DFT results

| Formula | Symmetry | System | Method | Remark | Result | experiment |
|---|---|---|---|---|---|---|
| Hf₃Ta₄Mo₄Re | R3m | - | DFT (r2SCAN) | - | average volume per atom 18.2 Å^3/atom | - |
| ZnBe2N2 | R-3m | - | DFT (r2SCAN) | - | bulk modulus K 171 GPa | - |
| CaZn₂ | P6₃/mmc | - | DFT (r2SCAN) | - | formation energy -0.30 eV atom⁻¹ | CaZn2 (Imma): formation enthalpy -22.5 kcal/mol (298 K) |
| ScHfIrPtSb₂ | Pmm2 | - | r²SCAN+rVV10 | - | net spin moment 0.00 Bohr magnetons per atom | - |
| Ba₄Al₆O₁₃ | I4̄3m | - | DFT (r2SCAN) | - | net spin moment 0.00 Bohr magnetons per atom | - |
| Lu₂RhIr | Fm3̄m | - | DFT (LDA) | - | bulk modulus K 164 GPa | - |
| HfSnGeO₆ | Pna2₁ | gap: HSE06 | MPB, on r²SCAN with the gap of HSE06 | - | shortest wavelength with anomalous dispersion in a waveguide 543 nm | - |
| Ag2HgSiTeS3 | Cm | - | PBEsol, with HSE06's band energies | - | acoustic-phonon resistivity share ρac/ρ for electrons (nearest 5%) 5 %; electron momentum relaxation time 41 fs; electron mobility μe along the most favorable axis, from full electron–phonon matrix elements 350 cm2/V·s; abs(S) at ne = 10¹⁸ cm⁻³ (same model) 290 uV/K; electron density-of-states effective mass (HSE06) 0.24 mₑ; μ(m*_DOS/m0)^(3/2) for electrons 35 cm2/V·s | - |
| Mg4Cu3ZnGe4 | P-43m | - | r²SCAN+rVV10, for the best-conducting or the mean polarisation | - | lowest plasmon energy for the electric field along the most conductive direction or averaged over directions 1.97 eV | - |
| Ti4Ru3 | I4/mmm | - | DFT (r2SCAN) | - | bulk modulus K 204 GPa | - |
| YWMoO₆ | P312 | - | DFT (r2SCAN) | without LO-TO splitting | highest-frequency Γ mode without LO–TO splitting 735 1/cm | - |
| cubic gallium(III) arsenide | - | - | HSEsol | - | calculated energy band gap 1.42 eV | band gap 1.42 eV (cubic, direct) |
| Ti2InP | P63/mmc | - | DFT (r2SCAN) | - | elastic shear modulus 55 GPa; E-modulus 141 GPa | - |
| AlTi3B6O16 | Cm | - | r²SCAN+U | the magnetic order is undecided | net spin moment 0.04 Bohr magnetons per atom | - |
| Bi₂O₂Te (bismuth oxytelluride) | I4/mmm | - | Meep, on r²SCAN with the gap of HSE06 | - | wire-grid PER at 365 nm 45.8 dB | - |
| Ca2Hf3O8 | C2/m | - | PBE0 | - | ε∞ 3.39; frequency of the lowest Γ-point optical mode 91 1/cm; frequency of the highest optical mode at the Γ point (LO–TO splitting included) 682 1/cm | - |